Simulation summary

[HSE] Cl on O's site in amorphous InGaZnO4 (cooled at 270 K/ps), at an O site originally bonded to Ga at 1.90 Å, Ga at 2.04 Å, In at 2.12 Å, In at 2.30 Å, Fermi level at the conduction band minimum, against ½Cl2 and ½O2 (remark: a learned potential made the glass; not checked against measurements; one site in one model): energy of formation for charge state -1 = 3.80 eV
[TASK] near-interface C dangling bond with three Si back-bonds at SiO₂ on both polar faces of 4H-SiC, in model 2, 1.0 Å from the SiO₂/4H-SiC(000-1) C-face interface (interface 2), on the 4H-SiC side (remark: one site in one model; the same calculation in HSE06 failed its lab check): effective correlation energy U_eff at charge state 0 = 1.60 eV
[HSE] tetragonal BaO₃Ti, Co_Ti (remark: the perfect host is probably unstable at 0 K; less sure for a partly filled d or f shell; the host's gap is unsure; this method missed its lab check): charge-state transition level (3+/-) referenced to the VBM = 0.50 eV, charge-state transition level (3+/-) under the CBM = 2.86 eV, charge-state transition level (-/2-) referenced to the VBM = 1.25 eV, charge-state transition level (-/2-) under the CBM = 2.12 eV
[r²SCAN] Mo in Im-3m, No. 229, As_Mo: Ω_rel (supercell size: 216 sites) = -1.6 Å3, distance from the point-defect atom to the closest molybdenum atom = 2.75 Å, Bader charge on the As point-defect atom = -0.84 e